Computed values

We ran transition-state theory on ωB97M-V//PBE0-D3(BJ) on the gas-phase reaction Mg(NEtMe)2 → MgH(NEtMe) + MeN=CHMe (remark: not checked against measurements; the saddle lies below the separated products) and found that its log10(k∞/s⁻¹) at 200 °C is -0.1, its log10(k∞/s⁻¹) at 300 °C is 2.3 and its log10(k∞/s⁻¹) at 400 °C is 4.0.
When the gas-phase reaction AlMe2(NMe2) → AlHMe2 + MeN=CH2 is calculated with transition-state theory on CCSD(T)//PBE0-D3(BJ) (remark: not checked against measurements; the saddle lies below the separated products), the log10(k∞/s⁻¹) at 200 °C is -5.3, the log10(k∞/s⁻¹) at 300 °C is -2.0 and the log10(k∞/s⁻¹) at 400 °C is 0.3.
We ran transition-state theory on ωB97M-V//PBE0-D3(BJ) on the gas-phase reaction BiEt3 → BiHEt2 + C2H4 (remark: not checked against measurements) and found that its log10(k∞/s⁻¹) at 200 °C is -12.8, its log10(k∞/s⁻¹) at 300 °C is -8.2 and its log10(k∞/s⁻¹) at 400 °C is -4.9.
We ran transition-state theory on ωB97M(2)//PBE0-D3(BJ) on the gas-phase reaction AlH2(tBu) → AlH + isobutane (remark: not checked against measurements) and found that its log10(k∞/s⁻¹) at 200 °C is -14.2, its log10(k∞/s⁻¹) at 300 °C is -9.5 and its log10(k∞/s⁻¹) at 400 °C is -6.1.
We ran transition-state theory on PBE0-D3(BJ) on the gas-phase reaction Sn(NHtBu)4 → Sn(NH2)(NHtBu)3 + Me2C=CH2 (remark: not checked against measurements) and found that its log10(k∞/s⁻¹) at 200 °C is -15.7, its log10(k∞/s⁻¹) at 300 °C is -10.7 and its log10(k∞/s⁻¹) at 400 °C is -7.2.
We ran transition-state theory on CCSD(T)//PBE0-D3(BJ) on the gas-phase reaction ZrEt(OMe)3 → ZrH(OMe)3 + C2H4 (remark: not checked against measurements) and found that its log10(k∞/s⁻¹) at 200 °C is -3.1, its log10(k∞/s⁻¹) at 300 °C is -0.3 and its log10(k∞/s⁻¹) at 400 °C is 1.7.
When the gas-phase reaction P(OiPr)3 → P(OH)(OiPr)2 + propene is calculated with transition-state theory on PBE0-D3(BJ) (remark: not checked against measurements), the log10(k∞/s⁻¹) at 200 °C is -11.8, the log10(k∞/s⁻¹) at 300 °C is -7.3 and the log10(k∞/s⁻¹) at 400 °C is -4.1.
We ran transition-state theory on r²SCAN-D4//PBE0-D3(BJ) on the gas-phase reaction AlCl2(NiPr2) → AlCl2(NHiPr) + propene (remark: not checked against measurements) and found that its log10(k∞/s⁻¹) at 200 °C is -17.5, its log10(k∞/s⁻¹) at 300 °C is -12.1 and its log10(k∞/s⁻¹) at 400 °C is -8.2.
When the gas-phase reaction BCl2(NHiPr) → BCl2(NH2) + propene is calculated with transition-state theory on r²SCAN-D4//PBE0-D3(BJ) (remark: not checked against measurements), the log10(k∞/s⁻¹) at 200 °C is -19.5, the log10(k∞/s⁻¹) at 300 °C is -13.7 and the log10(k∞/s⁻¹) at 400 °C is -9.5.
When the gas-phase reaction HfCl3(OEt) → HfHCl3 + MeCHO is calculated with transition-state theory on ωB97M(2)//PBE0-D3(BJ) (remark: not checked against measurements; the saddle lies below the separated products), the log10(k∞/s⁻¹) at 200 °C is -11.4, the log10(k∞/s⁻¹) at 300 °C is -6.5 and the log10(k∞/s⁻¹) at 400 °C is -3.5.
We ran transition-state theory on r²SCAN-D4//PBE0-D3(BJ) on the gas-phase reaction SnMe3(NEt2) → SnMe3(NHEt) + C2H4 (remark: not checked against measurements) and found that its log10(k∞/s⁻¹) at 200 °C is -13.3, its log10(k∞/s⁻¹) at 300 °C is -8.6 and its log10(k∞/s⁻¹) at 400 °C is -5.4.
When the gas-phase reaction GaMe2(OMe) → GaHMe2 + HCHO is calculated with transition-state theory on r²SCAN-D4//PBE0-D3(BJ) (remark: not checked against measurements; the saddle lies below the separated products), the log10(k∞/s⁻¹) at 200 °C is -2.8, the log10(k∞/s⁻¹) at 300 °C is 0.0 and the log10(k∞/s⁻¹) at 400 °C is 1.9.
We ran transition-state theory on r²SCAN-D4//PBE0-D3(BJ) on the gas-phase reaction AlH2(NMe2) → AlH + HNMe2 (remark: not checked against measurements; the program warned about an electronic state) and found that its log10(k∞/s⁻¹) at 200 °C is -15.1, its log10(k∞/s⁻¹) at 300 °C is -10.0 and its log10(k∞/s⁻¹) at 400 °C is -6.5.
We ran transition-state theory on CCSD(T)//PBE0-D3(BJ) on the gas-phase reaction SnCl3(StBu) → SnCl3(SH) + Me2C=CH2 (remark: not checked against measurements) and found that its log10(k∞/s⁻¹) at 200 °C is -7.1, its log10(k∞/s⁻¹) at 300 °C is -3.4 and its log10(k∞/s⁻¹) at 400 °C is -0.8.
When the gas-phase reaction Ta(NEt)Et3 → Ta(NEt)HEt2 + C2H4 is calculated with transition-state theory on CCSD(T)//ωB97M-V (remark: not checked against measurements; the saddle lies below the separated products), the log10(k∞/s⁻¹) at 200 °C is -1.2, the log10(k∞/s⁻¹) at 300 °C is 1.1 and the log10(k∞/s⁻¹) at 400 °C is 2.7.
When the gas-phase reaction SnH3(NEt2) → SnH3(NHEt) + C2H4 is calculated with transition-state theory on ωB97M-V//PBE0-D3(BJ) (remark: not checked against measurements), the log10(k∞/s⁻¹) at 200 °C is -15.7, the log10(k∞/s⁻¹) at 300 °C is -10.6 and the log10(k∞/s⁻¹) at 400 °C is -7.0.
We ran transition-state theory on PBE0-D3(BJ) on the gas-phase reaction Pb(NEtMe)2 → PbH(NEtMe) + MeN=CHMe (remark: not checked against measurements) and found that its log10(k∞/s⁻¹) at 200 °C is 1.0, its log10(k∞/s⁻¹) at 300 °C is 3.2 and its log10(k∞/s⁻¹) at 400 °C is 4.8.
When the gas-phase reaction GaH2(iPr) → GaH + C3H8 is calculated with transition-state theory on ωB97M(2)//PBE0-D3(BJ) (remark: not checked against measurements), the log10(k∞/s⁻¹) at 200 °C is -12.7, the log10(k∞/s⁻¹) at 300 °C is -8.2 and the log10(k∞/s⁻¹) at 400 °C is -5.0.
We ran transition-state theory on ωB97M-V//PBE0-D3(BJ) on the gas-phase reaction SiMe3(iPr) → SiHMe3 + propene (remark: not checked against measurements) and found that its log10(k∞/s⁻¹) at 200 °C is -28.4, its log10(k∞/s⁻¹) at 300 °C is -21.2 and its log10(k∞/s⁻¹) at 400 °C is -16.1.
When the gas-phase reaction ZnH(vinyl) → ZnH2 + C2H2 is calculated with transition-state theory on ωB97M(2)//PBE0-D3(BJ) (remark: not checked against measurements), the log10(k∞/s⁻¹) at 200 °C is -12.3, the log10(k∞/s⁻¹) at 300 °C is -7.8 and the log10(k∞/s⁻¹) at 400 °C is -4.6.
We ran transition-state theory on PBE0-D3(BJ) on the gas-phase reaction Ta(NtBu)H(NMe2)2 → Ta(NtBu)(NMe2) + HNMe2 (remark: not checked against measurements; the saddle lies below the separated products) and found that its log10(k∞/s⁻¹) at 200 °C is -18.5, its log10(k∞/s⁻¹) at 300 °C is -12.0 and its log10(k∞/s⁻¹) at 400 °C is -7.5.
When the gas-phase reaction ZnH(OMe) → Zn + MeOH is calculated with transition-state theory on r²SCAN-D4//PBE0-D3(BJ) (remark: not checked against measurements), the log10(k∞/s⁻¹) at 200 °C is -13.0, the log10(k∞/s⁻¹) at 300 °C is -8.2 and the log10(k∞/s⁻¹) at 400 °C is -4.9.
We ran transition-state theory on PBE0-D3(BJ) on the gas-phase reaction ZrCp2(NMe2)2 → ZrCp2H(NMe2) + MeN=CH2 (remark: not checked against measurements) and found that its log10(k∞/s⁻¹) at 200 °C is -9.1, its log10(k∞/s⁻¹) at 300 °C is -5.2 and its log10(k∞/s⁻¹) at 400 °C is -2.5.
We ran transition-state theory on CCSD(T)//PBE0-D3(BJ) on the gas-phase reaction ZrCl3(NEt2) → ZrHCl3 + EtN=CHMe (remark: not checked against measurements; the saddle lies below the separated products) and found that its log10(k∞/s⁻¹) at 200 °C is -6.3, its log10(k∞/s⁻¹) at 300 °C is -2.8 and its log10(k∞/s⁻¹) at 400 °C is -0.4.